Ge<sub>2</sub>NiPdSr in I-4m2, No. 119; DFT-r2SCAN; resistivity times mean free path along worst axis: 13.6 ×10⁻¹⁶ Ω m²